First-principles data

compound & space group & system & method & remark & result \\
\hline
Si2CN4 & Aea2 & Co on C's site, with the pure elements as reservoirs & r2SCAN with HSE06 band edges & not converged with the cell's size; not checked against measurements & formation energy with Fermi level in mid gap 4.39 eV; most stable charge with Fermi level in mid gap 0.00 e \\
Hf(NH$_2$)(HF)F$_2$(ads) → Hf(NH$_2$)F$_2$(ads) + HF(ads) on mixed-terminated (Hf/N) HfN(100) & - & - & harmonic transition-state theory on optB88-vdW//rev-vdW-DF2 & the same calculation in rev-vdW-DF2 missed its lab check on barriers; freeing the products takes more than this barrier; a reactant or product has no intact minimum & log10 of the forward rate constant in s⁻¹ (200 °C) 12.7; log10 of the forward rate constant in s⁻¹ (300 °C) 12.7; log10 of the forward rate constant in s⁻¹ (400 °C) 12.7 \\
amorphous Ga-Zn oxide (Ga:Zn = 5:1) & - & Ga atom (bonded to 4 O; to 5 O without the defect; 3.89 Å from the defect) at an O vacancy (charge 0; the missing O was bonded to 2 Ga and 1 Zn; nearest metals Zn at 1.6 Å, Ga at 1.7 Å, Ga at 1.7 Å, Ga at 3.2 Å and Ga at 3.7 Å) & r2SCAN meta-GGA & not checked against measurements; a learned potential made the glass; with the core hole its sign may differ & initial-state Ga 1s binding-energy shift (relative to its element's mean in the defect-free film) 0.12 eV; initial-state Ga 1s binding-energy shift (relative to the same atom without the defect) 0.06 eV \\
indium gallium oxide (amorphous, 3 In per 1 Ga) & - & O atom (bonded to 3 In and 1 Ga; 2.90 Å from the defect) at interstitial H (charge -1; as H on metal; nearest metals In at 1.8 Å, In at 2.0 Å, Ga at 2.9 Å, In at 3.1 Å and In at 3.3 Å) & LAK on r2SCAN geometries & such values missed their lab check; a learned potential made the glass; usually not the lowest form at this charge & quadrupole coupling C_Q of ¹⁷O 1.94 MHz \\
gallium zinc oxide (amorphous, 2 Ga per 1 Zn) & - & O atom (bonded to 2 Ga and 2 Zn; 3.01 Å from the defect) at an O vacancy (charge 0; the missing O was bonded to 2 Ga and 1 Zn; nearest metals Ga at 1.5 Å, Ga at 1.6 Å, Zn at 1.6 Å, Zn at 3.7 Å and Ga at 3.8 Å) & r2SCAN meta-GGA & such values missed their lab check; a learned potential made the glass & quadrupole coupling C_Q of ¹⁷O 4.83 MHz; field-gradient asymmetry η 0.51 \\
indium zinc oxide (amorphous, 1 In per 1 Zn) & - & O atom (neighbours Zn at 2.03 Å (which has 4 O), Zn at 2.03 Å (4 O), In at 2.12 Å (5 O), In at 2.21 Å (5 O)), sample 7, generated by quenching, no defect introduced & r2SCAN meta-GGA & not checked against measurements; a learned potential made the glass & initial-state O 1s binding-energy shift (relative to its element's mean in the defect-free film) 0.42 eV \\
amorphous In-Ga oxide (In:Ga = 2:1) & - & O atom (bonded to 1 In and 2 Ga; 2.62 Å from the defect) at an O vacancy holding two H (charge 0; as two H on metals; the missing O was bonded to 1 In and 2 Ga; nearest metals Ga at 2.0 Å, Ga at 2.1 Å, In at 2.4 Å, In at 2.9 Å and Ga at 3.6 Å) & HSE06 on r2SCAN geometries & such values missed their lab check; a learned potential made the glass & quadrupole coupling C_Q of ¹⁷O 6.22 MHz \\
(101) face of α-cristobalite (SiO$_2$) bearing 4.9 single silanols (≡Si–OH) per square nanometre & - & reaction O-Si(SiCl3)Cl2* + NH3 → O-SiCl2(NH2)* + SiHCl3 (co-reactant's ligand exchange; following O-H* + Si2Cl6 → O-Si(SiCl3)Cl2* + HCl; the grafted Si is bonded to one O of the surface; SiCl3 = trichlorosilyl), calculated in a cell of 1.63 square nanometers & transition-state theory on HSE06-D3(BJ)//r2SCAN+rVV10 with a ωB97M-V cluster correction & r2SCAN+rVV10 missed its lab check on barriers & log10 of the rate of crossing the barrier in s⁻¹ (from the gas at 1 Torr, per free site, 100 °C) -5.2; log10 of the rate of crossing the barrier in s⁻¹ (from the gas at 1 Torr, per free site, 200 °C) -3.9; log10 of the rate of crossing the barrier in s⁻¹ (from the gas at 1 Torr, per free site, 300 °C) -3.0; log10 of the rate of crossing the barrier in s⁻¹ (from the gas at 1 Torr, per free site, 400 °C) -2.4; log10 of the rate constant of crossing the barrier in s⁻¹ (from the adsorbed state, 100 °C) -1.0; log10 of the rate constant of crossing the barrier in s⁻¹ (from the adsorbed state, 200 °C) 1.8 \\
luzonite Ga$_{0.75}$Al$_{0.25}$As & - & Ca at the Al position (Ca$_{\mathrm{Al}}$), chemically ordered alloy & HSE06 hybrid DFT & a further charge may be stable; not checked against measurements & highest stable charge 0.00 e; lowest stable charge -1 e \\
polar orthorhombic (Pca21) ZrO$_2$ with La on 6.25% of the cation sites and compensating vacancies on 1.56% of the O sites & - & (001)-oriented film at +1% epitaxial strain, biaxial, one Zr$_{30}$La$_2$O$_{63}$ special quasirandom structure, uniform switching through the Pbcm phase, oxygen ions passing through the cation planes & DFT-LDA & the same calculation in r2SCAN+rVV10 missed its lab check; real films switch at far lower fields & intrinsic coercive field from the path's steepest slope (forward) 14.5 MV/cm; intrinsic coercive field from the path's steepest slope (backward) 14.3 MV/cm \\
gallium zinc oxide (amorphous, 1 Ga per 5 Zn) & - & H atom (neighbours Ga at 1.61 Å (which has 3 O), Zn at 1.92 Å (3 O); nearest O at 2.77 and 2.78 Å) at an O vacancy holding one H (charge 0; as H on metal; the missing O was bonded to 2 Ga and 1 Zn; nearest metals Ga at 1.7 Å, Zn at 2.0 Å, Ga at 2.9 Å, Zn at 3.0 Å and Zn at 3.3 Å) & r2SCAN meta-GGA & not checked against measurements; a learned potential made the glass; it may ionize in a larger cell; this form is never the stable one in HSE06 & isotropic ¹H hyperfine coupling 20.5 MHz; principal ¹H hyperfine value (smallest in size) 18.6 MHz; principal ¹H hyperfine value (middle in size) 18.9 MHz; principal ¹H hyperfine value (largest in size) 24.0 MHz \\
hydrogenated amorphous silicon carbonitride (SiCN:H) with 21% H (modelled as Si46N32C26H28) & - & reaction Si-N + H2 → Si-H + H-N of one molecule with one Si-N bond, mean over 3 typical bonds & r2SCAN on r2SCAN+rVV10 geometries & barely checked against measurements; the glass is a bond-switching model; this glass's gap and easiest reactions may be those of defects; probably about 0.2 eV too low, to judge by coupled cluster on molecules; many such bonds gave no path; at some sites the attacked bond doesn't fully break & transition-state energy (relative to the free gas and the empty glass) 2.54 eV; activation barrier (from the molecule's lowest state beside the bond) 1.57 eV \\
La-Mo co-doped m-HfO$_2$ (P21/c), 12.5 cat% La and 6.25 cat% Mo & - & unstressed, disorder represented by a single Hf$_{26}$La$_4$Mo$_2$O$_{64}$ quasirandom cell & DFT (PBEsol) & the monoclinic phase is strongly distorted & mean static permittivity (at fixed strain) 28.1; lowest principal static permittivity (at fixed strain) 19.2; middle principal static permittivity (at fixed strain) 31.1; highest principal static permittivity (at fixed strain) 33.9 \\
F/Si(100) at a coverage of 13.5 atoms/nm² (starting from the clean p(2×2) buckled-dimer surface) & - & one impact of a neutral 25 eV Kr atom, normal impact, aimed 0.1 Å from the top Si atom, perpendicular distances of the path 1.30 Å to F 0.8 Å above the top and 1.50 Å to F 0.6 Å above the top, slab temperature 0 K, depth zero at the host's highest atom, positive into the slab, negative above & r2SCAN molecular dynamics & one trajectory, not a mean & kinetic energy of the slab (at 1.3 fs) 0.00 eV; kinetic energy of the slab (at 9.8 fs) 0.00 eV; kinetic energy of the slab (at 18.5 fs) 0.10 eV; kinetic energy of the slab (at 27.9 fs) 2.16 eV; kinetic energy of the slab (at 34.7 fs) 6.85 eV; kinetic energy of the slab (at 46 fs) 11.49 eV \\
H-terminated 4H-SiC(0001) with one H bonded to every topmost Si & - & one impact of a neutral 25 eV Ar atom, polar angle 0°, aim 0.1 Å from highest Si, trajectory clearing H at 1.5 Å above the top by 0.10 Å and Si at the top by 0.10 Å, T$_{slab}$ = 0 K, at F$_{max}$ on the projectile & PBEsol on r2SCAN geometries & not checked against measurements; one trajectory, not a mean & potential energy (relative to the slab at rest and the projectile far away) 7.68 eV \\
orthorhombic Mo$_2$C & Pbcn, orthorhombic & Zn at the Mo position (Zn$_{\mathrm{Mo}}$), element-rich limits at μ$_i$ = μ$_i$(pure element) or where a vacancy formation energy reaches zero, other compounds neglected & r2SCAN meta-GGA & not checked against measurements & solution energy (Mo-rich, Zn from bulk Zn) 1.54 eV; solution energy (C-rich, Zn from bulk Zn) 1.28 eV \\
Sr,W-codoped polar orthorhombic ZrO$_2$ (Pca2₁) with 3.12% Sr and 3.12% W on the cation sites & - & no applied stress, one quasirandom Zr$_{30}$SrWO$_{64}$ supercell, single-domain homogeneous reversal by way of the T phase (P4_2/nmc) & HSE06 on r2SCAN+rVV10 geometries & - & calculated band gap (at the transition state) 4.21 eV \\
cubic WN & Pm$\bar{3}$m, cubic & Br$_{\mathrm{i}}$ diffusion, Br replacing N at rest, the N atom kicked out, gas reference HBr and H$_2$ at 1 bar each, dilute, no compounds formed & r2SCAN+rVV10 + harmonic transition-state theory on rescaled r2SCAN geometries and vibrations & not checked against measurements; the lowest interstitial has a host atom off its site, which may take a high barrier to reach; in the undisturbed crystal it would dissolve less, bind to vacancies much more strongly and perhaps move faster; the small cell strains the interstitial, raising its energy; one saddle of the network is mostly a move of host atoms, with an assumed prefactor; a lower path may have been missed & log10 of the permeability in atoms/(m s) (100 °C) -128.1; log10 of the permeability in atoms/(m s) (400 °C) -63.8; log10 of the permeability in atoms/(m s) (800 °C) -33.9 \\
6-coordinate surface site on α-AlF$_3$(01$\bar{1}$2) & - & reaction Al(SCH3)3* → Al vacancy + Al(SCH3)3(g) at a top Al atom (originally bonded to 6 F), simulation cell with a 1.92 nm² cross-section parallel to the surface & rev-vdW-DF2//r2SCAN+rVV10 & not checked against measurements; a state may be metastable & desorption energy of the etch product 3.85 eV \\
amorphous In-Ga-Zn-O (In:Ga:Zn = 2:1:2) & - & O atom (bonded to 2 Ga and 1 Zn; 2.91 Å from the defect) at an O vacancy with one H 3.5 Å away (charge -1; as H on metal; the missing O was bonded to 1 In, 1 Ga and 1 Zn; the metals nearest to the vacant site are Zn at 1.7 Å, In at 1.9 Å, In at 2.4 Å, Zn at 3.3 Å and In at 3.4 Å) & r2SCAN meta-GGA & such values missed their lab check; a learned potential made the glass; it may ionize in a larger cell; metals trap two of the electrons, and in HSE06 such forms are almost never as stable as charge +1 & quadrupole coupling C_Q of ¹⁷O 4.63 MHz; field-gradient asymmetry η 0.30 \\
OH/H-terminated Si$_{0.5}$Ge$_{0.5}$(100) (OH on Si and H on Ge of each dimer, alternating sides along the row) & - & C atom (in C2H5Zn; bonded to 3 H and C) of the adsorbed product of the step O-H* + ZnEt2 → O-ZnEt* + C2H6, adsorption density 0.82 nm⁻² & HSE06 ΔSCF on r2SCAN+rVV10 geometries & not checked against measurements; one random arrangement of the alloy; the product may have lower forms & core-level C 1s binding-energy shift (relative to C bonded to 3 H and C in gaseous ZnEt2) -0.64 eV \\
atomic B on the Ni-terminated δ-Ni2Si(100) surface & - & lattice setting b < a < c, 1.9 × 10¹⁴ B atoms/cm², preferred site & rev-vdW-DF2 & - & height of B above the clean surface's top atoms -0.24 Å; distance from B to the nearest Ni 1.93 Å; distance from B to the nearest Si 2.18 Å; Bader charge of B -0.40 e \\
the reaction Ni(dmap)2* → Ni(dmap)* + dmap* on Al/Ni-terminated NiAl(110) precovered with 7.3 CH3 per nm² & - & 1.64 nm² cell, dmap: 1-dimethylamino-2-propoxide & RPBE//rev-vdW-DF2 & only an estimate, as no saddle converged; DFT didn't follow the whole path & energy of the transition state relative to the gas-phase reactant 3.35 eV \\
a-HfO$_2$ (6.7 OH/nm²) & - & C atom (bonded to 3 H and Si) of intact adsorbed SiMeCl3, adsorption density 0.84 nm⁻² & HSE06 ΔSCF on r2SCAN+rVV10 geometries & its lab check passed, but had no case like this; one small patch, and a learned potential made the glass; at best metastable, as a reacted form is lower; a bond of the surface opens & core-level C 1s binding energy (from the vacuum level of the adsorbate-free surface, calibrated to one measured line) 289.11 eV \\
H transfer from adsorbed SiH$_3$Cl to the surface, leaving adsorbed SiH$_2$Cl, on Si-terminated C54-TiSi$_2$(111) already bearing 3.7 N(CH$_3$)$_2$ per square nanometer & - & 1.36 nm² of surface per periodic cell & optB88-vdW//rev-vdW-DF2 & the same calculation in rev-vdW-DF2 missed its lab check on clean surfaces' barriers; any barrier to entering the layer is left out; no saddle, as the path falls straight to the products & energy of the proposed path's top relative to the gas-phase reactant -0.18 eV \\
tetragonal Al$_3$Zr & I4/mmm, tetragonal & unsupported 1.22-nm-thick nanosheet with (101) faces, made, D0_23, 25 layers, both faces aluminum-terminated, cutting plane 0.49 Å above the next aluminum layer, 300 K, conduction along [010] & RPBE on rescaled r2SCAN geometries & not checked against measurements & ballistic conductance per width 6.22 G₀/nm; ballistic conductance per cross-sectional area 0.392 ×10¹⁵ S/m²; ratio to the bulk's ballistic conductance per area 0.916; ratio to the bulk's conductivity (at the same constant relaxation time) 0.382 \\
cubic ordered Ga$_{0.25}$Al$_{0.75}$P & P$\bar{4}$3m, cubic & Zn at the Al position (Zn$_{\mathrm{Al}}$), chemically ordered alloy & HSE06 + a hydrogenic model with r2SCAN's band mass & not converged with the cell's size; not checked against measurements & transition level above valence band (0/-1) 0.12 eV; transition level below conduction band (0/-1) 2.19 eV \\
monoclinic ZrO$_2$ & - & Cu at the Zr position (Cu$_{\mathrm{Zr}}$), total magnetization (μB): 1 for q = -2, 0 for q = -3 & DD-r2SCAN & such barriers missed their lab check, and real ones can be far lower & classical capture barrier from the configuration-coordinate curves (electron capture at charge -2) 0.01 eV; Marcus capture barrier (electron capture at charge -2) 0.01 eV \\
gallium in place of an tantalum atom in amorphous Cu$_{50}$Ta$_{50}$ & - & mean across local environments, one per site & RPBE on r2SCAN geometries & the same calculation in r2SCAN missed its lab check; a learned potential made the glass; only 2 sites gave a value; sites were chosen for an easy hop of the host's atom & activation energy of the vacancy hop relative to Ta's own (barrier difference less binding) -0.17 eV \\
pre-reactive complex in the gas-phase insertion reaction of Ta(CH$_3$)$_3$Cl$_2$ with SiF$_2$ to give Ta(SiF$_2$CH$_3$)(CH$_3$)$_2$Cl$_2$ & - & in the singlet electronic state & PBE0-D3(BJ)//ωB97X-D3(BJ) & not checked against measurements & enthalpy at 298 K relative to the separated reactants -17.7 kJ/mol \\
aqueous-phase scission of the gallium–phosphorus bond in Ga(OH)$_2$(H$_2$O)-PH$_2$ (a molecular model for GaP) by HF & - & adduct-free direct pathway, 1 M etchant, 3 added explicit waters & LC-ωPBE-D3(BJ)/SMD//B3LYP-D4 & this method missed its lab check; the metal has fewer neighbors than in many solids, so may react far more easily than its film; the metal may hold too few waters; ωB97M-V's barriers on metals are below measured ones & Gibbs energy barrier at 25 °C (largest rise from the reactants or any minimum reached first, even off the path) 60.4 kJ/mol; log10 of the Eyring rate per bond in s⁻¹ (25 °C, 1 mol/L of etchant) 2.2 \\
near-interface N dangling bond back-bonded to two Si for Si$_3$N$_4$ on polar GaN faces & - & 2.4 Å into the amorphous Si3N4 from interface 2, the N face, (000-1), of GaN against Si3N4, total charge 0, reaction: N• + H2 → N-H + H & HSE06 hybrid DFT & one path at one site in one model; not checked against measurements & reaction energy from separated reactants to separated products 0.33 eV \\